Computed values

Mg₉Sb₂AsN₃ [Cmmm]
functional: r2SCAN+rVV10
bulk modulus: 90 GPa

W₂In₂N₃ [P6̄m2]
functional: r2SCAN+rVV10
weighted surface energy of the Wulff shape: 1.11 J/m^2
Wulff area fraction of the main facet family: 55 %
Wulff shape flatness: 2.8
particle elongation (Gibbs–Wulff construction): 1
sphericity of the equilibrium crystal shape: 0.77
formation energy of a 5 nm nanoparticle: -0.280 eV/atom

BaHo₃(OH)₁₀F·H₂O [P1]
functional: r2SCAN meta-GGA
crystal density: 5.30 g/cm3
energy above the convex hull of competing phases: 41 meV/atom

Ta6PdTe [Cmcm]
functional: DFT (PBEsol)
volume per atom: 18.9 Å3/atom